First-principles data

1. MgScPt (space group Cmcm), -1.5% biaxial strain in the (001) plane: DFT (r2SCAN) density of states within about 0.2 eV of the Fermi level 0.580 states/eV per atom, energy relative to the unstrained cell 4.966 meV/atom, mean in-plane stress, positive in tension -2.848 GPa
2. PdCaBa (space group P21/m): HISS density of states within about 0.2 eV of the Fermi level 0.426 states/eV per atom, shear modulus (Hill average) 9.45 GPa, Young's modulus (Hill average) 24.21 GPa, Poisson's ratio (Hill average) 0.281, longitudinal speed of sound in a polycrystal 2.766 km/s, transverse speed of sound in a polycrystal 1.527 km/s